Simulation summary

## Pt(111) (clean surface), reaction Mo(PhEt)2 → C16H19Mo* + H* (by C-H scission; Mo(PhEt)2 = bis(ethylbenzene)molybdenum), A = 1.07 nm², P = 10 Pa
transition-state theory on rev-vdW-DF2//r²SCAN+rVV10 results
remark: this method missed its lab check on sticking probabilities; a structure isn't fully relaxed; crowded by its periodic images; its electronic state is in doubt; with estimated vibrations
log10 of the reaction probability per surface collision at 250 °C: 0.0